Simulation summary

At the PBEsol on r2SCAN+rVV10 geometries level, an MFM capacitor at V = 0 (film: Pca21 HfO$_{2}$ (001), both electrodes: Mo (110)) (8 cation planes thick, bcc Mo strained to fit the film, abrupt single-domain model, polarization counted from cubic fluorite, with 1/2 O added and 1/2 H added for each outermost cation at its top interface, at the bottom electrode) (remark: the same calculation in r2SCAN+rVV10 missed its lab check; includes any change in the interface's bonding) shows a change in electron Schottky barrier height on polarization reversal (P away from minus toward the electrode) of -0.49 eV.
According to r2SCAN, an In atom (bonded to 5 O; 3.58 Å from the defect) at an O vacancy (charge 0; the missing O was bonded to 3 Ga; nearest metals Ga at 1.4 Å, Ga at 1.7 Å, Ga at 2.4 Å, Ga at 3.5 Å and In at 3.6 Å) in amorphous multicomponent oxide with In, Ga and Zn cations in a mole ratio of 1:4:1 (remark: not checked against measurements; a learned potential made the glass; with the core hole its sign may differ) has a ΔE$_{B}$(In 1s, initial state) with respect to the pristine-film In average of -0.08 eV and an In 1s binding energy shift in the initial-state approximation, relative to the same atom without the defect of 0.07 eV.